Formula, Symmetry, System, Method, Theoretical paramagnetic-phase band gap from dynamical mean-field theory [eV], Maximum persistent local magnetic moment along one axis in the paramagnetic state (DMFT) [μB], Largest equal-time local moment ⟨m_z²⟩^(1/2) from dynamical mean-field theory (DMFT) [μB]
MnTcO₃, #161, "double counting: following, kelvin: 600", "PBEsol+DMFT at 600 K, paramagnetic", 1.5, 4.8, 4.84
Na₂NiFe₂O₅, #11, "double counting: following, kelvin: 600", "PBEsol+DMFT at 600 K, paramagnetic", 4.2, 4.7, 4.77
MnPdP, #129, "double counting: fixed, kelvin: 600", "PBEsol+DMFT at 600 K with a fixed double counting, paramagnetic", 0.0, 1.7, 2.45
CaFeNiAs₂, #119, "double counting: fixed, kelvin: 600", "PBEsol+DMFT at 600 K with a fixed double counting, paramagnetic", 0.0, 1.4, 2.12